When NbAu2(10-11) on InSb(110) is calculated with r2SCAN+rVV10, the shortest interatomic distance across the interface is 2.63 Å and the interfacial dipole is 0.590 eV.
We ran r2SCAN+rVV10 on TbHg(100) on cubic PbTiO3(100) and found that its shortest interatomic distance across the interface is 2.29 Å and its interfacial dipole is -0.233 eV.
We ran r2SCAN+rVV10 on C2/m NbAs2(20-1) on I4/mmm Li2CN2(100) and found that its shortest interatomic distance across the interface is 2.18 Å and its interfacial dipole is 1.61 eV.
When RuB2(100) on MgH2(100), coincidence cell 2 is calculated with r2SCAN+rVV10, the shortest interatomic distance across the interface is 1.22 Å and the interfacial dipole is 1.24 eV.